First-principles data

Q: What does PBEsol+D3(BJ) give for In2SiGeO7 in Cm, No. 8 (remark: doubtful: it includes the strain energy of another functional's geometry)?
A: The energy of mixing from In2Si2O7 and In2Ge2O7 in the C2/m structure is 1.475 meV/atom.